Simulation summary

crystal	symmetry	case	theory	remark	result	measured
ScKSe2	R-3m	-	r²SCAN+rVV10	-	formation energy -1.90 eV/atom	-
Y3CuGa2Al3	P-62m	(10-10) surface, 17.9 Å film	r²SCAN+rVV10	-	density of states within about 0.2 eV of the Fermi level 0.373 states/eV per atom	-
Cd6SSe5	Cmmm	neutral Cd vacancy (site 2 of 4), 24-atom cell, from the pure elements	DFT-PBEsol	-	formation energy 2.17 eV	-
K2FrAs	Fm-3m	-	HISS	doubtful	hole mass (harmonic mean over directions) 0.413 m_e	-
(100) CoTiGe surface	Pnma	12.3 Å thick	hybrid DFT (HSE06)	doubtful: it includes the strain energy of another functional's geometry	surface energy 2.16 J/m2	-
Ti2Sn	P63/mmc	Zn substituting for Sn, 1 in 12	DFT-PBEsol	-	density of states within about 0.4 eV of the Fermi level 0.964 states/eV per atom	-
(100) MoYN3 surface	Ama2	7.4 Å thick	r²SCAN+SOC	-	ionization potential 4.59 eV	-
(110) ZnPtHfMg surface	F-43m	4.5 Å thick	DFT (LDA)	-	density of states within about 0.2 eV of the Fermi level 0.751 states/eV per atom	-
(100) W6Ta surface	I4/mmm	6.3 Å thick	DFT-PBEsol	-	calculated band gap 0.00 eV	-
(110) BiIrSc surface	F-43m	11.3 Å thick	vdW-DF3-opt1	-	work function 4.17 eV	-
PtFr2H2	I4/mmm	Co substituting for Pt (Co(Pt)), substituted fraction x = 1/5	DFT (r2SCAN)	-	substitution energy 2.73 eV	-
AlPt4La2Ge3	P-4m2	-	vdW-DF-cx	-	density of states within about 0.4 eV of the Fermi level 0.557 states/eV per atom	-
Co4Pd2Ni	R3m	-	EAM (force field)	-	bulk modulus 173 GPa	-
zirconium trisulphide	P21/m	Al substituting for Zr (Al(Zr)), substituted fraction x = 1/8	DFT (r2SCAN)	-	calculated widest gap near the Fermi level 0.808 eV; calculated gap between filled and empty levels 0.296 eV	undoped ZrS3 (ZrSe3 type, P21/m): optical gap = 2.2 eV (optical absorption)
CuGa5Te8	C2	Se substituting for Te (site 1 of 4), 1 in 24	DFT-PBEsol	-	substitution energy -0.34 eV	-
(10-11) In4NiPt2 surface	R-3m	10.9 Å thick	DFT (LDA)	-	calculated band gap 0.00 eV	-